Simulation summary

C in an interstitial site at the NiAl(110)–Ru(0001) coincidence boundary, one solute per 0.93 nm² of interface, lattice-matched at 8:15 surface cells with a 30° twist, mismatch strain of -0.2% and -2.2% taken up by Ru | DFT (r2SCAN) (remark: this method missed its lab check; an idealized interface, with no sites tried inside the Ru; the conductor would break within itself first) | Rice-Wang change in work of separation per solute atom, solute on the NiAl fracture surface (negative if embrittling) 0.24 eV | change in work of separation per unit area, solute on the NiAl fracture surface 0.04 J m⁻²
titanium impurity at the CSL Σ9 (114)[1-10] symmetric tilt boundary in fcc copper, one segregated atom for every 1.08 nm² of boundary | DFT (r2SCAN) (remark: only its sign was checked against measurements) | effect of solute on work of separation, per solute atom, Rice-Wang (positive = cohesion-enhancing, negative = embrittling), without solute rearrangement to other surface sites 0.37 eV | change in work of separation per unit area (solute left in its as-cleaved position) 0.05 J m⁻²
Hg at the Σ9 (221)[1-10] symmetric tilt grain boundary in fcc Al, one solute atom per 0.96 nm² | DFT (r2SCAN) (remark: only its sign was checked against measurements) | change in Griffith work of interfacial separation per solute atom (Rice-Wang, negative if embrittling), solute at the energetically preferred site on either fracture surface -0.59 eV | segregation-induced change in ideal work of fracture per unit area, solute at its most stable site on either fracture surface -0.10 J m⁻²
substitutional Cl on Si sites at the (103)[010] symmetric tilt grain boundary of C11b-MoSi2, one segregated atom for every 0.99 nm² of boundary | DFT (r2SCAN) (remark: not checked against measurements) | change in Griffith work of interfacial separation per solute atom (Rice-Wang, negative if embrittling), solute at the energetically preferred site on either fracture surface -4.29 eV | segregation-induced change in ideal work of fracture per unit area, solute at its most stable site on either fracture surface -0.69 J m⁻² | energy to transfer the solute from a substitutional site in bulk MoSi2 to its most stable site on either fracture surface -5.71 eV
interstitial C at the coincidence interface of Si-terminated CoSi2(111) with two sheets of graphene, one solute atom in 1.10 nm², cells matched 3:7 at the surfaces, in-plane twist 10.9°, graphene strains 0.1% and 0.1% | r2SCAN+rVV10 (remark: the same calculation in r2SCAN missed its lab check; an idealized interface, with no sites tried inside the graphene) | Rice-Wang change in work of separation per solute atom, solute on the CoSi2 fracture surface (negative if embrittling) 0.02 eV | change in work of separation per unit area, solute on the CoSi2 fracture surface 0.00 J m⁻²
Zn-for-Al substitution at the Σ5 (310)[001] symmetric tilt grain boundary in RuAl of CsCl type, one segregated atom for every 0.84 nm² of boundary | DFT (r2SCAN) (remark: not checked against measurements) | change in Griffith work of interfacial separation per solute atom (Rice-Wang, negative if embrittling), solute at the energetically preferred site on either fracture surface -0.17 eV | segregation-induced change in ideal work of fracture per unit area, solute at its most stable site on either fracture surface -0.03 J m⁻² | energy to transfer the solute from a substitutional site in bulk RuAl to its most stable site on either fracture surface -0.86 eV
oxygen impurity at the CSL Σ3 (112)[1-10] symmetric tilt boundary in face-centred cubic rhodium, one segregated atom for every 0.71 nm² of boundary | RPBE (remark: only its sign in r2SCAN was checked against measurements) | change in Griffith work of interfacial separation per solute atom (Rice-Wang, negative if embrittling), solute at the energetically preferred site on either fracture surface -2.57 eV
N at the Σ7 (21-30)[0001] symmetric tilt grain boundary in hcp Ru, one solute atom per 0.61 nm² | RPBE (remark: only its sign in r2SCAN was checked against measurements; a lower, rearranged form isn't counted; the host has moments that may be an artifact) | effect of solute on work of separation, per solute atom, Rice-Wang (positive = cohesion-enhancing, negative = embrittling), without solute rearrangement to other surface sites -0.80 eV
substitutional Cl on W sites at the (112)[1-10] symmetric tilt grain boundary of C11b-WSi2, one segregated atom for every 0.82 nm² of boundary | DFT-PBEsol (remark: not checked against measurements) | change in Griffith work of interfacial separation per solute atom (Rice-Wang, negative if embrittling), solute at the energetically preferred site on either fracture surface -4.24 eV
interstitial O at the coincidence interface of Al3Sc(111) with two sheets of graphene, one solute atom in 0.87 nm², cells matched 3:16 at the surfaces, in-plane twist 30°, graphene strains 1.8% and 1.8% | rev-vdW-DF2 (remark: the same calculation in r2SCAN missed its lab check; an idealized interface, with no sites tried inside the graphene) | Rice-Wang strengthening energy per solute atom (negative if embrittling) with the solute on the graphene fracture surface 5.35 eV
Ti at the coincidence interface of Cu(111) with Ti(0001), one solute per 0.66 nm² of interface, lattice-matched at 4:3 surface cells with a 30° twist, mismatch strain of -0.6% and -0.6% taken up by Ti | RPBE (remark: the same calculation in r2SCAN missed its lab check; an idealized interface, with no sites tried inside the Ti; the conductor would break within itself first) | Rice-Wang change in work of separation per solute atom, solute on the Ti fracture surface (negative if embrittling) 0.84 eV
interstitial B at the (011) twin boundary in C54 TiSi2, one solute atom per 1.13 nm², with a the shortest axis and c the longest | RPBE (remark: not checked against measurements; the fracture surfaces are metastable) | effect of solute on work of separation, per solute atom, Rice-Wang (positive = cohesion-enhancing, negative = embrittling), without solute rearrangement to other surface sites -0.57 eV
tetragonal-phase MoSi2(110) / TiN(111) (Ti-terminated) coincidence interface containing interstitial B, interfacial solute density of one atom per 0.71 nm², 4:9 surface cells in coincidence at 0.1°, TiN side strained by 0.9% and 0.6% | RPBE (remark: the same calculation in r2SCAN missed its lab check; an idealized interface, with no sites tried inside the TiN; the conductor would break within itself first) | Rice-Wang change in work of separation per solute atom, solute on the TiN fracture surface (negative if embrittling) 0.19 eV
Zn segregant at the O-terminated Cu(111)/SiO2(0001) coincidence interface (SiO2 as α-quartz), interfacial solute density of one atom per 0.66 nm², 4:1 surface cells in coincidence at 0°, SiO2 side strained by 2.8% and 2.8% | DFT-PBEsol (remark: the same calculation in r2SCAN missed its lab check; an idealized interface, with no sites tried inside the SiO2; the conductor would break within itself first; the bare oxygen-rich face may have a lower form) | Rice-Wang change in work of separation per solute atom, solute on the Cu fracture surface (negative if embrittling) -0.20 eV
P substituting for Al at the Σ3 (111)[1-10] symmetric tilt grain boundary in NiAl with the CsCl structure, one segregated atom for every 0.57 nm² of boundary | DFT (r2SCAN) (remark: not checked against measurements) | change in Griffith work of interfacial separation per solute atom (Rice-Wang, negative if embrittling), solute at the energetically preferred site on either fracture surface -1.24 eV | segregation-induced change in ideal work of fracture per unit area, solute at its most stable site on either fracture surface -0.35 J m⁻² | energy to transfer the solute from a substitutional site in bulk NiAl to its most stable site on either fracture surface -1.85 eV
interstitial O at the Σ5 (310)[001] symmetric tilt grain boundary in θ-CuAl2, one segregated atom for every 0.91 nm² of boundary | RPBE (remark: not checked against measurements) | change in Griffith work of interfacial separation per solute atom (Rice-Wang, negative if embrittling), solute at the energetically preferred site on either fracture surface -0.27 eV